{"formula": "orthorhombic Y2Ni2Ge", "sg": "Immm, #71", "case": "(100) face, thickness t = 4.1 Å", "xc": "PET-OMat-S (machine-learned potential)", "surface energy [J/m2]": 1.24}
{"formula": "chalcopyrite MgSiAs2", "sg": "I-42d", "case": "(110) surface, 8.4 Å film", "xc": "GGA-PBE", "surface energy [J/m2]": 0.61}